{"formula": "SrTiO3", "sg": "Amm2, no. 38", "xc": "PET-OMAD-S (machine-learned potential)", "energy relative to the P4mm phase [meV/atom]": -0.20}
{"formula": "NiFe", "sg": "Pm-3m, no. 221", "xc": "EAM (force field)", "energy relative to the P4mm phase [meV/atom]": 5.95}